First-principles data

When the (110) face of SnNiRhHf (F-43m) (9.0 Å film) is calculated with r²SCAN, the average nearest-neighbor distance ⟨dNN⟩ is 2.632 Å, the film thickness measured between the outermost atomic centers is 7.018 Å and the minimum atomic pair distance r_min is 2.583 Å.

We ran r²SCAN on the (110) face of CoPS (Pmn21) (13.3 Å film) and found that its average nearest-neighbor distance ⟨dNN⟩ is 2.163 Å, its film thickness measured between the outermost atomic centers is 11.59 Å and its minimum atomic pair distance r_min is 2.109 Å.

When a 2D slab of NbGeTe4 (Cmc21) (1 layer) is calculated with r2SCAN+D3(BJ), the average nearest-neighbor distance ⟨dNN⟩ is 2.751 Å, the thickness t measured between outermost atomic centres is 7.220 Å, the lattice parameter along the a axis is 3.836 Å and the length of lattice vector b is 10.85 Å.

We ran r²SCAN on the (010) face of Ni3K2Se4 (Fddd) (7.8 Å film) and found that its average nearest-neighbor distance ⟨dNN⟩ is 2.501 Å, its film thickness measured between the outermost atomic centers is 6.525 Å and its minimum atomic pair distance r_min is 2.151 Å.

When the (010) face of Ga2Ag5Ba (Immm) (7.5 Å film) is calculated with r²SCAN, the average nearest-neighbor distance ⟨dNN⟩ is 2.692 Å, the film thickness measured between the outermost atomic centers is 5.979 Å and the minimum atomic pair distance r_min is 2.556 Å.

When the (100) face of AlGa2N2P (Imm2) (10.2 Å film) is calculated with HSE06, the average nearest-neighbor distance ⟨dNN⟩ is 1.954 Å, the film thickness measured between the outermost atomic centers is 9.562 Å and the minimum atomic pair distance r_min is 1.792 Å.

We ran HSE06 on the (101) face of rutile SnO2 (8.0 Å film) and found that its average nearest-neighbor distance ⟨dNN⟩ is 2.017 Å, its film thickness measured between the outermost atomic centers is 6.925 Å and its minimum atomic pair distance r_min is 1.960 Å.

When the (11-20) face of GaTi4C2S (P-6m2) (4.7 Å film) is calculated with r²SCAN, the average nearest-neighbor distance ⟨dNN⟩ is 2.171 Å, the film thickness measured between the outermost atomic centers is 3.994 Å and the minimum atomic pair distance r_min is 2.006 Å.